Computed values

B2ErNi5 (space group Immm); r2SCAN, quasi-harmonic to first order; mean linear thermal expansion at 300 K by r2SCAN: 10.11 10⁻⁶/K; mean linear thermal expansion from 300 to 1000 K by r2SCAN: 11.2 10⁻⁶/K; mean Grüneisen parameter at 300 K by r2SCAN: 1.79; thermal pressure coefficient at 300 K by r2SCAN: 5.94 MPa/K
Ba2InGaO5 (space group Imma); r²SCAN; lattice thermal conductivity in its best direction at 300 K by the Boltzmann equation in r2SCAN: 2.43 W/(m K)
AlSr<sub>2</sub>Zn<sub>2</sub> (space group No. 71); r²SCAN; shear modulus: 21 GPa; Young's modulus: 52 GPa
Mo<sub>3</sub>N<sub>4</sub>Ti (space group No. 221); r2SCAN, from the optical spectrum; plasma energy of the free electrons: 6.07 eV
Ge<sub>3</sub>Pt<sub>2</sub> (space group No. 62); r²SCAN; magnetic moment: 0.00 μB/atom
CsO<sub>2</sub>Rb (space group No. 189); an optimally tuned hybrid (PBE-based); tuned share of exact exchange at short range: 35.5 %; spread of the Wannier function that it's tuned on: 1.99 Å²
NbVInC (space group P63mc), (10-10) surface; GGA-PBEsol; work function: 4.13 eV
Nb6MoRu (space group I4/mmm), (213) surface; r2SCAN+rVV10; work function: 3.85 eV
LiGa (space group Fd-3m); r²SCAN; density: 4.33 g/cm³; energy above competing phases: 11 meV/atom; cohesive energy: 2.57 eV/atom; states at Fermi level: 0.08 per eV per atom
Be<sub>3</sub>Te<sub>4</sub>Zn (space group No. 215); r²SCAN; formation energy: -0.47 eV/atom
SbScTe (space group No. 62), start: HSE06; GW (G₀W₀@HSE06); calculated band gap: 0.29 eV
Cs<sub>2</sub>Se<sub>3</sub>Zr (space group No. 63); Boltzmann equation in the hybrid HSE06; mean width of the phonons, as a share of their frequency, at 300 K by the Boltzmann equation in HSE06: 13.32 %
BeK<sub>2</sub>O<sub>2</sub> (space group No. 14), (011) surface plane; r²SCAN; ionization potential: 2.42 eV
AgCuSiTe<sub>4</sub>Zn (space group No. 82), NM calculation; HSE; formation energy: -0.29 eV/atom
O<sub>4</sub>Sn<sub>3</sub>Sr (space group No. 190); HSEsol; magnetic moment: 0.00 μB/atom
B<sub>6</sub>Hf<sub>2</sub>Ta (space group No. 191); r²SCAN; shear modulus: 239 GPa; Young's modulus: 556 GPa
HgMg<sub>4</sub>S<sub>5</sub> (space group No. 160), temperature: 300, grain: 20, mass of: S, mass: 79.0; Boltzmann equation in the hybrid HSE06, with S's mass set to 79; mean lattice thermal conductivity at 300 K by the Boltzmann equation in HSE06, with one element's mass changed: 6.03 W/(m K); lattice thermal conductivity in its best direction at 300 K by the Boltzmann equation in HSE06, with one element's mass changed: 8.16 W/(m K); lattice thermal conductivity in its worst direction at 300 K by the Boltzmann equation in HSE06, with one element's mass changed: 1.78 W/(m K); ratio of the best direction's lattice thermal conductivity to the worst's at 300 K by the Boltzmann equation in HSE06, with one element's mass changed: 4.58; mean lattice thermal conductivity with one isotope of each element at 300 K by the Boltzmann equation in HSE06, with one element's mass changed: 6.18 W/(m K); mean width of the phonons, as a share of their frequency, at 300 K by the Boltzmann equation in HSE06, with one element's mass changed: 1.84 %
A15 Nb<sub>3</sub>Sn (space group No. 223); r²SCAN; spin polarisation of the current, negative for the minority spin: -28 %; lowest plasma frequency of any direction: 3.55 eV; highest plasma frequency of any direction: 3.55 eV; resistivity times mean free path: 11.0 10⁻¹⁶ Ω m²; resistivity times mean free path, along the best axis: 11.0 10⁻¹⁶ Ω m²; resistivity times mean free path, along the worst axis: 11.0 10⁻¹⁶ Ω m²
zinc-blende AlSb; a model fitted to full electron-phonon transport (PBEsol, on bands fitted to HSE06's, with spin-orbit coupling); peak power factor with electrons: 46 μW/(cm K²)
IrGa2Si2 (space group C2/m); r²SCAN; shear modulus: 41 GPa; Young's modulus: 111 GPa
orthorhombic SiSr<sub>2</sub>, temperature: 900, carriers: electrons, doping: 19; AMSET, without screening, in r2SCAN with spin-orbit coupling; mobility of electrons at 900 K by AMSET: 25 cm²/(V s); Seebeck coefficient with 10¹⁹ electrons per cm³ at 900 K by AMSET: -317 μV/K; peak power factor with electrons at 900 K by AMSET: 7.6 μW/(cm K²)
MnTiO3 (space group R3c); r2SCAN+U; bulk modulus: 172 GPa [observed: bulk modulus = 158 GPa (LiNbO3 structure (MnTiO3 II), isothermal)]
Bi<sub>2</sub>Sr<sub>2</sub>Te<sub>5</sub> (space group No. 164), temperature: 600, bands: hse06, carriers: electrons, doping: 19; r2SCAN's bands fitted to HSE06's (without spin-orbit coupling); band gap of the bands used, in HSE06: 1.08 eV
SiTc<sub>2</sub>W (space group No. 225); r²SCAN; bulk modulus: 304 GPa
Ga<sub>2</sub>PSb (space group No. 122); G₀W₀@r2SCAN; electrons' onset of fast impact ionisation by G0W0: 4.73 eV; calculated band gap by G0W0, as the ionisation rates use it: 1.72 eV; holes' onset of fast impact ionisation by G0W0: 4.7 eV; lifetime of electrons 15 eV above the conduction bottom by G0W0: 0.49 fs
ScVB4 (space group P6/mmm), (10-13) surface; r²SCAN; work function: 3.97 eV
CsAu3Ga2 (space group Pnma), (101) surface; r²SCAN; work function: 2.71 eV
B<sub>4</sub>C<sub>4</sub>Nb<sub>7</sub> (space group No. 71); r²SCAN; resistivity at 300 K of a square wire 8 nm wide in r2SCAN, with any correction for spin-orbit coupling: 37.4 μΩ cm; Drude lifetime of the electrons at 300 K in r2SCAN, with any correction for spin-orbit coupling: 12.0 fs; phonon-limited resistivity at 77 K by Ziman's formula in r2SCAN, with any correction for spin-orbit coupling: 2.92 μΩ cm; plasma energy in r2SCAN, with any correction for spin-orbit coupling: 3.83 eV; rise of the phonon-limited resistivity with temperature at 300 K in r2SCAN, with any correction for spin-orbit coupling: 0.421 % per K; ratio of the highest to the lowest resistivity by direction in r2SCAN, with any correction for spin-orbit coupling: 3.24
CuGa<sub>3</sub>P<sub>2</sub>Se<sub>2</sub> (space group No. 115); r2SCAN with independent particles and HSE06's gap; spread of the onset of absorption between polarisations: 0.30 eV; electronic permittivity by independent particles: 8.31; limiting solar efficiency of a film 500 nm thick: 26.2 %; absorption coefficient at 589 nm: 3.05 per μm
Ge<sub>2</sub>IrLa (space group No. 63), (111) surface plane; r²SCAN; surface energy: 1.20 J/m2
O<sub>5</sub>Pb<sub>3</sub>Ti (space group No. 4); r²SCAN; bulk modulus: 25 GPa
Ag<sub>2</sub>AlInSe<sub>4</sub> (space group No. 82); r2SCAN's bands fitted to HSE06's (with spin-orbit coupling); band gap of the bands used, in HSE06 with spin-orbit coupling: 1.57 eV